Simulation summary

Crystal, Symmetry, Case, Method, Result
U2OsC3, "Immm, no. 71", -, DFT-r2SCAN, density 14.20 g/cm³; energy above competing phases 26 meV/atom; cohesive energy 7.21 eV/atom; states at Fermi level 0.48 per eV per atom
CrFeBe4, "F-43m, no. 216", spin-unpolarized, DFT-r2SCAN, formation energy -0.1 eV/atom
RaIBr, "P-62m, no. 189", -, r2SCAN+rVV10, net magnetic moment 0.0 μB/atom
MgTiF6, "Fm-3m, no. 225", -, DFT-PBE, shear modulus 39 GPa; Young's modulus 100 GPa
Re3OsN, "P-3m1, no. 164", -, DFT-r2SCAN, formation energy -0.1 eV/atom
CaTa2C3, "P-3m1, no. 164", -, DFT-r2SCAN, density 9.70 g/cm³; cohesive energy 7.23 eV/atom; states at Fermi level 0.161 per eV per atom
K2PoO3, "P31m, no. 157", -, DFT-HSE06, calculated least direct gap 5.37 eV; density 4.67 g/cm³; energy above competing phases 77 meV/atom
Ba2CaF6, "I4/mmm, no. 139", -, r2SCAN0, net magnetic moment 0.0 μB/atom